According to r2SCAN, a (110)-oriented film of Y₃Pt₂Ni (thickness ≈ 12 Å, indexed as {110} in the underlying cubic cell, Co substituted for the outermost Pt) has a near-Fermi-level density of states (DOS, window half-width ≈ 0.2 eV) of 0.775 states/eV per atom.
According to LDA, ZrTi₄Ir(010) [C2/m] (d_slab = 9.0 Å) has a near-Fermi-level density of states (DOS, window half-width ≈ 0.2 eV) of 1.385 states/eV per atom.
According to r2SCAN+SOC, ZrCu₃(0001) [P6₃/mmc] (d_slab = 8.4 Å) has a near-Fermi-level density of states (DOS, window half-width ≈ 0.2 eV) of 0.752 states/eV per atom.
According to AM05, TaPt₂(110) [I4/mmm] (d_slab = 9.5 Å) has a near-Fermi-level density of states (DOS, window half-width ≈ 0.2 eV) of 0.554 states/eV per atom.
According to HSE06, a (0001) film of Mn3Fe (about 12 Å thick ({0001} on the underlying hexagonal axes), with Co for the outermost Fe) has a near-Fermi-level density of states (DOS, window half-width ≈ 0.2 eV) of 0.786 states/eV per atom.
At the r2SCAN level, Nb₄AlSiC₂ [P6̄m2] shows a near-Fermi-level density of states (DOS, window half-width ≈ 0.2 eV) of 0.324 states/eV per atom.
At the r2SCAN+SOC level, Pt₃AuZn₄(110) [P4/mmm] (d_slab = 4.0 Å) shows a near-Fermi-level density of states (DOS, window half-width ≈ 0.2 eV) of 0.393 states/eV per atom.
At the PBEsol level, La₂CoPtGe₄(010) [Amm2] (d_slab = 10.7 Å) shows a near-Fermi-level density of states (DOS, window half-width ≈ 0.2 eV) of 0.645 states/eV per atom.
At the HSE06 level, SrIr₂Si₂(100) [P4/nmm] (d_slab = 4.1 Å) (remark: doubtful) shows a near-Fermi-level density of states (DOS, window half-width ≈ 0.2 eV) of 0.282 states/eV per atom.
At the LDA level, Hf₆C₃N₂O(100) [C2/m] (d_slab = 6.8 Å) shows a near-Fermi-level density of states (DOS, window half-width ≈ 0.2 eV) of 0.233 states/eV per atom.
At the LDA level, YSc₂Al(110) [P4mm] (d_slab = 11.7 Å) shows a near-Fermi-level density of states (DOS, window half-width ≈ 0.2 eV) of 1.458 states/eV per atom.
At the HSE12 level, the (001) surface of Y6CoCu5 [Immm] (7.2 Å film) (remark: doubtful) shows a near-Fermi-level density of states (DOS, window half-width ≈ 0.2 eV) of 0.592 states/eV per atom.
At the rev-vdW-DF2 level, the (001) surface of VW4Si10 [Fmmm] (11.3 Å film) shows a near-Fermi-level density of states (DOS, window half-width ≈ 0.2 eV) of 0.504 states/eV per atom.
According to HSE06, BaIrRhB₂ [I4̄m2] has a near-Fermi-level density of states (DOS, window half-width ≈ 0.2 eV) of 0.159 states/eV per atom.
At the SG4 level, the (100) surface of NiBi4 [P4/nbm] (9.7 Å film) shows a near-Fermi-level density of states (DOS, window half-width ≈ 0.2 eV) of 0.566 states/eV per atom.
At the PBEsol level, TiV₂ [I4/mmm] shows a near-Fermi-level density of states (DOS, window half-width ≈ 0.2 eV) of 1.517 states/eV per atom, an average Fermi velocity of 2.747 10⁵ m/s, a G_H of 38.41 GPa, an E_VRH of 106.6 GPa, a single-crystal elastic constant C11 of 254.0 GPa and a single-crystal elastic constant C12 of 100.1 GPa.